Calculated properties

formula	space group	case	functional	result	measured
C15 ZrMo2	-	neutral Mo on the Zr site, 24-atom cell, Zr-rich	PET-MAD-S 1.6 (machine-learned potential)	formation enthalpy 1.50 eV	-
ScAlO3	R32	-	mBJ	calculated bandgap energy 5.69 eV	-
marcasite-type FeP2	-	-	PET-OMat-S (machine-learned potential)	heat of formation -0.57 eV atom⁻¹	formation enthalpy = -192 kJ/mol (298 K)
YSc4N5 (100)	C2/m	13.9 Å film	DFT (PBEsol)	mean nearest-neighbour (NN) spacing 2.143 Å; geometric slab thickness excluding atomic radii 12.50 Å; minimum interatomic distance 2.007 Å	-